- Cl$_{6}$Li$_{2}$Np (P4$_{2}$/mnm, no. 136): r2SCAN volume 24.3 Å³/atom